KVOF4 (space group P21/c) by DFT-HSE06 → computed band gap Eg 5.44 eV